First-principles data

| Compound | Symmetry | Case | Theory | Remark | Result |
|---|---|---|---|---|---|
| hexagonal LuAuGe (112̄0) | P6₃mc | 4.3 Å thin film | GGA-PBE | - | density of states within about 0.2 eV of the Fermi level 0.359 states/eV per atom |
| orthorhombic Ti₂HfCN₂ | Imm2 | - | r²SCAN | - | density of states within about 0.2 eV of the Fermi level 0.360 states/eV per atom |
| tetragonal platinum dibismuthide (100) | I4/mmm | 6.8 Å thin film | GGA-PBEsol | - | density of states within about 0.2 eV of the Fermi level 0.557 states/eV per atom |
| tetragonal PdNi₂ (101) | I4/mmm | 5.2 Å thin film | GGA-PBE | - | density of states within about 0.2 eV of the Fermi level 1.864 states/eV per atom; spin polarisation near the Fermi level -81.90 %; largest spin moment on one atom 0.836 μB |
| AlCu | - | film with its surfaces parallel to the (110) planes, approximately 14 Å thick, with In on the outermost Al sites | GGA-PBEsol | doubtful | density of states within about 0.2 eV of the Fermi level 0.290 states/eV per atom |
| EuFe2As2 | I4/mmm | (101) surface, 3.7 Å film | GGA-PBEsol | - | density of states within about 0.2 eV of the Fermi level 2.126 states/eV per atom; spin polarisation near the Fermi level 36.39 %; largest spin moment on one atom 6.637 μB |
| α-Sr₂CrO₄ (001) | I4/mmm | 6.3 Å thin film | GGA-PBEsol | - | density of states within about 0.2 eV of the Fermi level 0.421 states/eV per atom; spin polarisation near the Fermi level 91.96 %; largest spin moment on one atom 1.470 μB |
| HfZrC2 | R-3m | (11-20) surface, 9.8 Å film | GGA-PBEsol | - | density of states within about 0.2 eV of the Fermi level 0.343 states/eV per atom |
| face-centered cubic platinum | - | - | GGA-PBEsol | - | density of states within about 0.2 eV of the Fermi level 1.784 states/eV per atom; mean Fermi velocity 4.312 10⁵ m/s |
| orthorhombic NbTiO₄ (100) | Cmmm | 13.4 Å thin film | GGA-PBEsol | - | density of states within about 0.2 eV of the Fermi level 0.478 states/eV per atom |
| Ac | Fm-3m | - | LDA | - | density of states within about 0.2 eV of the Fermi level 1.979 states/eV per atom |
| monoclinic copper difluoride (001) | - | 4.7 Å thin film | GGA-PBE | doubtful | density of states within about 0.2 eV of the Fermi level 1.005 states/eV per atom |
| rhombohedral CoCu (112̄0) | R3̄m | 8.6 Å thin film | GGA-PBEsol | - | density of states within about 0.2 eV of the Fermi level 1.036 states/eV per atom; spin polarisation near the Fermi level -65.12 %; largest spin moment on one atom 1.789 μB |
| ZrSi2-type hafnium digermanide (001) | - | 3.7 Å thin film | r²SCAN | - | density of states within about 0.2 eV of the Fermi level 0.716 states/eV per atom |
| monoclinic Pt₄InSb | C2/m | - | RPBE | - | density of states within about 0.2 eV of the Fermi level 0.393 states/eV per atom |
| orthorhombic Cu₂MnSn (001) | Cmcm | 4.3 Å thin film | GGA-PBEsol | - | density of states within about 0.2 eV of the Fermi level 0.573 states/eV per atom; largest spin moment on one atom 3.740 μB |
| HfMnGe | P-62m | (10-10) surface, 11.3 Å film | GGA-PBEsol | - | density of states within about 0.2 eV of the Fermi level 0.867 states/eV per atom; spin polarisation near the Fermi level -32.07 %; largest spin moment on one atom 2.743 μB |
| cubic Li₃Cd | Fm3̄m | - | GGA-PBEsol | - | density of states within about 0.2 eV of the Fermi level 0.444 states/eV per atom; mean Fermi velocity 7.839 10⁵ m/s |
| cubic LiZn (110) | Pm3̄m | 6.4 Å thin film | GGA-PBEsol | - | density of states within about 0.2 eV of the Fermi level 0.339 states/eV per atom |
| monoclinic nickel trialuminide (010) | P2₁/m | 8.6 Å thin film | PW91 | doubtful | density of states within about 0.2 eV of the Fermi level 0.348 states/eV per atom |
| orthorhombic distrontium copper trioxide (100) | Immm | 3.6 Å thin film | BLYP | - | density of states within about 0.2 eV of the Fermi level 0.349 states/eV per atom |
| monoclinic ScNbS₄ | P2/m | two-dimensional (2D) nanosheet, layer count 2 | PBE+D3(BJ) | - | density of states within about 0.2 eV of the Fermi level 0.108 states/eV per atom |
| PtPdGeSi | Pmn21 | - | GGA-PBEsol | - | density of states within about 0.2 eV of the Fermi level 0.245 states/eV per atom |
| rocksalt yttrium monosulphide (001) | Fm3̄m | 8.3 Å thin film | PBE+SOC | - | density of states within about 0.2 eV of the Fermi level 0.344 states/eV per atom |
| TiNbGa2 | Pmmm | (110) surface, 6.8 Å film | LDA | - | density of states within about 0.2 eV of the Fermi level 0.924 states/eV per atom |
| tetragonal TaVC₂ (110) | P4/mmm | 10.9 Å thin film | GGA-PBE | - | density of states within about 0.2 eV of the Fermi level 0.545 states/eV per atom |
| tetragonal iridium(IV) oxide (100) | P4₂/mnm | 11.2 Å thin film | GGA-PBEsol | - | density of states within about 0.2 eV of the Fermi level 0.792 states/eV per atom |
| Fe5Co2 | C2/m | (110) surface, 7.7 Å film | GGA-PBEsol | doubtful | density of states within about 0.2 eV of the Fermi level 0.886 states/eV per atom; spin polarisation near the Fermi level -56.47 % |
| hexagonal W₂AlN (101̄0) | P6₃/mmc | 7.4 Å thin film | GGA-PBE | - | density of states within about 0.2 eV of the Fermi level 0.626 states/eV per atom |
| orthorhombic WMo₂ (010) | Fmmm | 11.1 Å thin film | GGA-PBE | - | density of states within about 0.2 eV of the Fermi level 0.762 states/eV per atom |
| tetragonal RbMnSb (100) | P4/nmm | 11.5 Å thin film | GGA-PBEsol | not the ground state | density of states within about 0.2 eV of the Fermi level 0.730 states/eV per atom; spin polarisation near the Fermi level -12.00 %; largest spin moment on one atom 3.758 μB |
| rhombohedral CuAl₇ | R3̄m | - | GGA-PBE | - | density of states within about 0.2 eV of the Fermi level 0.373 states/eV per atom |